1. GaInZnO4 in #160, yttrium incorporated on the gallium sublattice (Y_{Ga}): DD-RSH-CAM (remark: this charge state isn't settled) distance from the Y atom to its nearest neighbour, O (charge +2) 2.04 Å, displacement of the Y atom from the lattice site (charge +2) 0.46 Å, distance from the Y atom to its nearest neighbour, O (charge +1) 2.11 Å, displacement of the Y atom from the lattice site (charge +1) 0.02 Å, distance from the Y atom to its nearest neighbour, O (charge 0) 2.11 Å, displacement of the Y atom from the lattice site (charge 0) 0.03 Å
2. ferroelectric TaLiO3, yttrium incorporated on the tantalum sublattice (Y_{Ta}): DD-RSH-CAM distance from the Y atom to its nearest neighbour, O (charge -1) 2.13 Å, displacement of the Y atom from the lattice site (charge -1) 0.11 Å, distance from the Y atom to its nearest neighbour, O (charge -2) 2.14 Å, displacement of the Y atom from the lattice site (charge -2) 0.01 Å